Computed values

crystal  symmetry  case  lab value  functional  result
Au$_{2}$Ag$_{3}$  R-3m, #166  -  -  HSE06 hybrid DFT  density of states within about 0.2 eV of the Fermi level 0.232 states/eV per atom
Mo$_{2}$CuAl  P4/mmm, #123  on the lattice of Ti2CuAl  -  r2SCAN meta-GGA  density of states within about 0.2 eV of the Fermi level 0.493 states/eV per atom; mean Fermi velocity 5.192 10⁵ m/s; Drude plasma energy (mean over directions) 5.615 eV; Drude plasma energy (in the basal plane) 6.236 eV; Drude plasma energy (along c) 4.101 eV; resistivity times mean free path, ρλ (mean over directions) 9.962 10⁻¹⁶ Ω m²
Y$_{4}$AgCd  P4/mmm, #123  -  -  SCAN+rVV10  density of states within about 0.2 eV of the Fermi level 1.611 states/eV per atom
La$_{2}$Ir$_{2}$Ag  Immm, #71  on the lattice of La2Ir2Cu  -  DFT (PBEsol)  density of states within about 0.2 eV of the Fermi level 0.655 states/eV per atom; Drude plasma energy (mean over directions) 4.172 eV; resistivity times mean free path, ρλ (mean over directions) 14.36 10⁻¹⁶ Ω m²
InSe  I4/mmm, #139  -  -  PBEsol+D3  density of states within about 0.2 eV of the Fermi level 0.139 states/eV per atom
Sc3Cu3SiGe2  P-62m  -  -  r2SCAN meta-GGA  density of states within about 0.2 eV of the Fermi level 0.155 states/eV per atom
L12 Pt3Sn  Pm-3m  -0.5% biaxial strain in the (111) plane  -  r2SCAN meta-GGA  density of states within about 0.2 eV of the Fermi level 0.290 states/eV per atom; mean Fermi velocity 3.225 10⁵ m/s; energy relative to the unstrained cell 0.842 meV/atom; mean in-plane stress, positive in tension -1.677 GPa
CdSn$_{4}$O$_{5}$  I-4m2, #119  on the lattice of CdZn4O5  -  mTASK  density of states within about 0.2 eV of the Fermi level 0.198 states/eV per atom
TaC  P-62m  on the lattice of TaN  -  r2SCAN meta-GGA  density of states within about 0.2 eV of the Fermi level 0.593 states/eV per atom
V$_{2}$MoAl  Ama2, #40  -  -  AM05  density of states within about 0.2 eV of the Fermi level 1.301 states/eV per atom
ZrVAl$_{2}$  I4/mmm, #139  -  -  WC  density of states within about 0.2 eV of the Fermi level 0.608 states/eV per atom; mean Fermi velocity 3.802 10⁵ m/s
CaLa$_{2}$Se$_{3}$  P-3m1, #164  on the lattice of BaLa2Se3  -  HSE06 hybrid DFT  density of states within about 0.2 eV of the Fermi level 0.267 states/eV per atom
Nb$_{5}$Ru$_{3}$  P4/mmm, #123  -  -  TASK  density of states within about 0.2 eV of the Fermi level 1.068 states/eV per atom
LaPdZnGe$_{2}$  I-4m2, #119  -  -  HISS+SOC  density of states within about 0.2 eV of the Fermi level 0.181 states/eV per atom
TiTa3Nb4  P4/mmm  -  -  HSE06 hybrid DFT  density of states within about 0.2 eV of the Fermi level 1.304 states/eV per atom
HfZr2Ru3  P4/mmm  -  -  HSE06 hybrid DFT  density of states within about 0.2 eV of the Fermi level 0.173 states/eV per atom; shear modulus (Hill average) 109.5 GPa; Young's modulus (Hill average) 278.4 GPa; elastic constant C11 408.1 GPa; elastic constant C12 101.6 GPa; elastic constant C13 101.0 GPa
Hf$_{4}$PbGe  I422, #97  -  -  DFT-LDA  density of states within about 0.2 eV of the Fermi level 0.404 states/eV per atom
TaRuCo  P6$_{3}$/mmc, #194  -  -  SG4  density of states within about 0.2 eV of the Fermi level 0.652 states/eV per atom
In$_{4}$NPAs$_{2}$  R3m, #160  -1% uniaxial strain along [1-100]  -  r2SCAN meta-GGA  density of states within about 0.2 eV of the Fermi level 0.079 states/eV per atom; energy relative to the unstrained cell 0.537 meV/atom; uniaxial stress, positive in tension -0.719 GPa
Cu3Au-type MnNi$_{3}$  -  +2% uniaxial strain along [110], other dimensions held  unstrained MnNi3 (Pm-3m): ordered moment 3.18 μB (for Mn, ordered alloy, average Mn moment)  TPSS  density of states within about 0.2 eV of the Fermi level 0.821 states/eV per atom; mean Fermi velocity 3.065 10⁵ m/s; spin polarisation near the Fermi level 0.09 %; largest spin moment on one atom 3.379 μB
Rh$_{2}$CdIn  P4/mmm, #123  -  -  r2SCAN meta-GGA  density of states within about 0.2 eV of the Fermi level 0.345 states/eV per atom; mean Fermi velocity 5.872 10⁵ m/s
La2PdIrAl4  Amm2  -  -  HSE12+SOC  density of states within about 0.2 eV of the Fermi level 0.462 states/eV per atom
D03 Fe$_{3}$Ga  -  at 4 GPa  Fe3Ga (Fm-3m) at ambient pressure: ordered moment 2.18 μB (for Fe, 298 K, site D)  r2SCAN meta-GGA  density of states within about 0.2 eV of the Fermi level 0.940 states/eV per atom; mean Fermi velocity 2.943 10⁵ m/s; spin polarisation near the Fermi level -64.90 %; largest spin moment on one atom 2.681 μB
InAsO$_{2}$  R-3m, #166  on the lattice of InScO2  -  optB86b-vdW  density of states within about 0.2 eV of the Fermi level 0.181 states/eV per atom; mean Fermi velocity 9.106 10⁵ m/s